DFT results

α-cristobalite SiO$_2$(101) surface with 4.9 single silanol groups per nm², band of the Hf-Cl stretch of Cl bonded to Hf (the higher in wavenumber of 2 such; one mode per cell) at the reacting site after the step Ge-O-H* + HfCl4 → Ge-O-HfCl3* + HCl (earlier: GeCl4 binds at O-H and loses Cl as HCl, then H2O replaces the grafted group's Cl with OH, releasing HCl (three times)), 1.6 nm² supercell by GGA-PBEsol (remark: not checked against measurements; the product may have lower forms; less sure, as it couples to atoms that were held; rough, from few k-points) => infrared band strength per cell, summed over the two in-plane axes 13 km/mol